DFT results

## Al2Sr2O5 in Ima2, orthorhombic
r2SCAN results
highest longitudinal piezoelectric constant e: 0.99 C/m²
piezoelectric coefficient d33 maximized over crystal orientation: 6.6 pC/N
maximum piezoelectric strain constant in shear: 12.3 pC/N
magnitude of dh: 1.5 pC/N
effective g33 along the optimum direction: 38.5 mV m/N
largest squared thickness coupling factor: 2.7 %

## MgBeTe2 in P-4m2
r2SCAN+rVV10 and r2SCAN results
highest longitudinal piezoelectric constant e: 0.03 C/m²
piezoelectric coefficient d33 maximized over crystal orientation: 0.8 pC/N
maximum piezoelectric strain constant in shear: 2.9 pC/N
magnitude of dh: 0.0 pC/N
effective g33 along the optimum direction: 10.8 mV m/N
largest squared thickness coupling factor: 0.0 %

## Sn2Ba3 in P43212, tetragonal
r2SCAN results
highest longitudinal piezoelectric constant e: 0.00 C/m²
piezoelectric coefficient d33 maximized over crystal orientation: 0.0 pC/N
maximum piezoelectric strain constant in shear: 8.5 pC/N
magnitude of dh: 0.0 pC/N
effective g33 along the optimum direction: 0.0 mV m/N
largest squared thickness coupling factor: 0.0 %

## KAl2(PO4)2F·4H2O in Pba2, orthorhombic
r2SCAN+rVV10 and r2SCAN results
highest longitudinal piezoelectric constant e: 0.80 C/m²
piezoelectric coefficient d33 maximized over crystal orientation: 9.3 pC/N
maximum piezoelectric strain constant in shear: 20.8 pC/N
magnitude of dh: 7.2 pC/N
effective g33 along the optimum direction: 167 mV m/N
largest squared thickness coupling factor: 11.5 %

## GaMg2AgSe4 in I-42m, tetragonal
r2SCAN+rVV10 and r2SCAN results
highest longitudinal piezoelectric constant e: 0.22 C/m²
piezoelectric coefficient d33 maximized over crystal orientation: 4.5 pC/N
maximum piezoelectric strain constant in shear: 8.6 pC/N
magnitude of dh: 0.0 pC/N
effective g33 along the optimum direction: 62.8 mV m/N
largest squared thickness coupling factor: 0.8 %

## BaAs in P-62m, hexagonal
r2SCAN+rVV10 and r2SCAN results
highest longitudinal piezoelectric constant e: 0.08 C/m²
piezoelectric coefficient d33 maximized over crystal orientation: 2.6 pC/N
maximum piezoelectric strain constant in shear: 5.2 pC/N
magnitude of dh: 0.0 pC/N
effective g33 along the optimum direction: 27.7 mV m/N
largest squared thickness coupling factor: 0.1 %

## AlMg2AgS4 in I-42m, tetragonal
r2SCAN results
highest longitudinal piezoelectric constant e: 0.32 C/m²
piezoelectric coefficient d33 maximized over crystal orientation: 5.2 pC/N
maximum piezoelectric strain constant in shear: 9.8 pC/N
magnitude of dh: 0.0 pC/N
effective g33 along the optimum direction: 81.6 mV m/N
largest squared thickness coupling factor: 1.5 %

## NH4FePO4·H2O in Pc
r2SCAN+U+rVV10 and HSE06 results
highest longitudinal piezoelectric constant e: 0.44 C/m²
piezoelectric coefficient d33 maximized over crystal orientation: 5.8 pC/N
maximum piezoelectric strain constant in shear: 15.1 pC/N
effective g33 along the optimum direction: 72.5 mV m/N
largest squared thickness coupling factor: 2.3 %
highest e31,f under substrate clamping: 0.41 C/m²

## C12H16AgBF4N4O2 in P-4, tetragonal
r2SCAN+rVV10 and r2SCAN results
highest longitudinal piezoelectric constant e: 0.05 C/m²
magnitude of dh: 0.0 pC/N
largest squared thickness coupling factor: 0.3 %
highest e31,f under substrate clamping: 0.07 C/m²
highest piezoelectric harvester figure of merit: 0.15 GPa

## Ag2SrSiSe4 in I222, orthorhombic
r2SCAN+rVV10 and r2SCAN results
highest longitudinal piezoelectric constant e: 0.02 C/m²
piezoelectric coefficient d33 maximized over crystal orientation: 0.7 pC/N
maximum piezoelectric strain constant in shear: 5.3 pC/N
magnitude of dh: 0.0 pC/N
effective g33 along the optimum direction: 6.2 mV m/N
largest squared thickness coupling factor: 0.0 %

## NdP3O9·3H2O in P-6, hexagonal
r2SCAN results
highest longitudinal piezoelectric constant e: 0.20 C/m²
piezoelectric coefficient d33 maximized over crystal orientation: 3.3 pC/N
maximum piezoelectric strain constant in shear: 6.7 pC/N
magnitude of dh: 0.0 pC/N
effective g33 along the optimum direction: 56.6 mV m/N
largest squared thickness coupling factor: 1.0 %

## Zr2P2O12S in Cc, monoclinic
r2SCAN results
highest longitudinal piezoelectric constant e: 0.14 C/m²
piezoelectric coefficient d33 maximized over crystal orientation: 1.0 pC/N
maximum piezoelectric strain constant in shear: 2.0 pC/N
magnitude of dh: 0.5 pC/N
effective g33 along the optimum direction: 14.0 mV m/N
largest squared thickness coupling factor: 0.2 %

## TiOF2 in C2221, orthorhombic
r2SCAN+rVV10 and r2SCAN results
highest longitudinal piezoelectric constant e: 0.12 C/m²
piezoelectric coefficient d33 maximized over crystal orientation: 2.0 pC/N
maximum piezoelectric strain constant in shear: 23.8 pC/N
magnitude of dh: 0.0 pC/N
effective g33 along the optimum direction: 11.6 mV m/N
largest squared thickness coupling factor: 0.5 %

## PbB4O7 in Pmn21
r2SCAN results
highest longitudinal piezoelectric constant e: 0.84 C/m²
piezoelectric coefficient d33 maximized over crystal orientation: 2.5 pC/N
maximum piezoelectric strain constant in shear: 4.3 pC/N
magnitude of dh: 5.0 pC/N
effective g33 along the optimum direction: 20.1 mV m/N
largest squared thickness coupling factor: 1.6 %

## AgIn3Se5 in P1
r2SCAN+rVV10 and r2SCAN results
highest longitudinal piezoelectric constant e: 0.34 C/m²
piezoelectric coefficient d33 maximized over crystal orientation: 7.6 pC/N
maximum piezoelectric strain constant in shear: 13.0 pC/N
magnitude of dh: 2.3 pC/N
effective g33 along the optimum direction: 78.3 mV m/N
largest squared thickness coupling factor: 2.0 %

## Sr4SnS5 in I4
r2SCAN+rVV10 and r2SCAN results
highest longitudinal piezoelectric constant e: 0.18 C/m²
piezoelectric coefficient d33 maximized over crystal orientation: 2.3 pC/N
maximum piezoelectric strain constant in shear: 5.9 pC/N
magnitude of dh: 1.8 pC/N
effective g33 along the optimum direction: 14.7 mV m/N
largest squared thickness coupling factor: 0.2 %